## non-crystalline In–Ga–Zn oxide with [In]:[Ga]:[Zn] = 5:1:6, O atom (bonded to 2 In and 1 Ga; 3.51 Å from the defect) at interstitial H (charge -1; as a hydroxyl; nearest metals Zn at 2.4 Å, Ga at 2.5 Å, Zn at 2.6 Å, In at 2.8 Å and In at 3.0 Å)
DFT-r2SCAN results
remark: not checked against measurements; a learned potential made the glass; it may ionize in a larger cell; metals trap two of the electrons, and in HSE06 such forms are almost never as stable as charge +1; without the cell's charged background, about 0.2 eV higher per unit of positive charge; with the core hole its sign may differ
initial-state O 1s binding-energy shift (relative to its element's mean in the defect-free film): -0.12 eV
initial-state O 1s binding-energy shift (relative to the same atom without the defect): -0.39 eV

## gas-phase reaction BEt3 + H2O → BEt2(OH) + C2H6
transition-state theory on ωB97M-V//PBE0-D3(BJ) results
remark: not checked against measurements; the barrier from the reactants' complex may be much higher
log10 of the rate per molecule in s⁻¹ under 100 Pa of the co-reactant (200 °C): -7.8
log10 of the rate per molecule in s⁻¹ under 100 Pa of the co-reactant (300 °C): -6.0
log10 of the rate per molecule in s⁻¹ under 100 Pa of the co-reactant (400 °C): -4.7

## a-SiO₂ with OH coverage of 4.1 nm⁻², F atom (in FXe; bonded to Xe) of reacted XeF2 (split into FXe (on O) and F (on Si)), θ = 0.69 nm⁻²
HSE06 ΔSCF on r2SCAN+rVV10 geometries results
remark: its lab check passed, but had no case like this; one small patch, and a learned potential made the glass; the surface is metastable, as it has a lower form; other products may be lower; less sure, as electrons probably drifted into a level that the hole pulls down
core-level F 1s binding energy (from the vacuum level of the adsorbate-free surface, calibrated to one measured line): 689.93 eV

## Co adatom on free-standing 1H-WS₂ monolayer with a WS_3 vacancy cut from the upper face, one W removed with three of its S neighbours, at the first-order saddle point of the penetration path
r2SCAN+rVV10 results
height above the sheet's mid-plane: -0.40 Å
Bader charge of Co: 0.46 e
Hirshfeld moment of Co: 1.57 μB
net spin moment: 3 μB
shortest Co-S distance: 2.19 Å
shortest Co-W distance: 2.90 Å

## clean Ru(0001) surface, adsorbed product of the step Ru(dmbd)(CO)3 → C9H9O3Ru* + H* (Ru(dmbd)(CO)3 dissociates at a C-H bond of one of the diene's methyls; dmbd = 2,3-dimethylbutadiene), θ = 0.99 nm⁻²
r2SCAN on r2SCAN+rVV10 geometries results
remark: the product may have lower forms
work function with the adsorbate: 4.48 eV

## WF₆ on hydroxylated β-Ga₂O₃(010) with 5.8 nm⁻² terminal and 5.8 nm⁻² bridging OH, coverage 0.73 per nm², reacted: WOF6 (with O from the surface, on Ga)
RPBE-D3//r2SCAN+rVV10 results
remark: not checked against measurements; other products may be lower
reactive adsorption energy from the gas (negative if exothermic): -1.13 eV

## Ge-I, F interstitial defect, charge state -1
PBEsol (partly with r2SCAN force constants) + T-matrix results
remark: not checked against measurements; the host's gap nearly or wholly closes in this functional
resonant phonon-scattering frequency: 1.7 THz

## bare Pt(111), reaction HfCl4 → HfCl3* + Cl* at a full inhibitor layer of aniline (bound by aniline → aniline*; 1.8 per nm²), 1.67 nm² cell
r2SCAN+rVV10 results
remark: not checked against measurements
reaction energy (from the separated reactants to the adsorbed products): -2.03 eV

## MoF₆ adsorbate on a Mo/Si-terminated (110) slab of tetragonal MoSi₂
rev-vdW-DF2 results
remark: this method missed its lab check on binding energies
harmonic free energy of adsorption at 10 Pa (200 °C): -0.79 eV
harmonic free energy of adsorption at 10 Pa (300 °C): -0.56 eV
harmonic free energy of adsorption at 10 Pa (400 °C): -0.34 eV

## N₂H₄* + O* -> NH₂NH* + OH* on Mo (111)
harmonic transition-state theory on RPBE//rev-vdW-DF2 results
log10 of the forward rate constant in s⁻¹ (200 °C, per site at unit coverages): 13.0
log10 of the forward rate constant in s⁻¹ (300 °C, per site at unit coverages): 13.1
log10 of the forward rate constant in s⁻¹ (400 °C, per site at unit coverages): 13.1
log10 of the backward rate constant in s⁻¹ (300 °C, per site at unit coverages): 6.8

## ZrO₂(1̄11) (monoclinic phase, bare surface), etch step CCl4(g) → CCl3 (near the surface, with no covalent bond to it) + Cl (on 1 Zr), where the CCl3 is held as a cation (CCl4 breaking its C-Cl bond), 1.33 nm^2 surface supercell
RPBE//r2SCAN+rVV10 results
remark: not checked against measurements
activation barrier (from the adsorbed state): 1.01 eV
transition-state energy (relative to the separated reactants): 1.36 eV
reverse barrier: -0.10 eV
overall barrier (largest rise from any state to a later one): 1.46 eV

## In3AlAs4 [P-43m], Mg on Al's site, an ordered alloy
DFT-HSE06 results
remark: not checked against measurements
highest stable charge: 0.00 e
lowest stable charge: -1 e